With r2SCAN, we obtain for a Ga atom (bonded to 4 O; 3.18 Å from the defect) at interstitial H (charge +1; as a hydroxyl; nearest metals Ga at 2.4 Å, Zn at 2.5 Å, Ga at 3.0 Å, Ga at 3.1 Å and Ga at 3.2 Å) in amorphous Ga-Zn-O with Ga:Zn = 5:1 (remark: such values missed their lab check; a learned potential made the glass) a quadrupole coupling C_Q of ⁷¹Ga of 22.2 MHz and a field-gradient asymmetry η of 0.36.